## WCl5 adsorbate on the clean (110) face of rutile-structured TiO2, molecular adsorption, coverage 0.87 nm⁻²
r2SCAN+rVV10 results
remark: the gap nearly closes, so it's sensitive to the cell and method; at best metastable, as a reacted form is lower in r2SCAN+rVV10
shortest bond from adsorbate W to surface O: 1.90 Å
largest W-Cl bond length change upon adsorption: 0.094 Å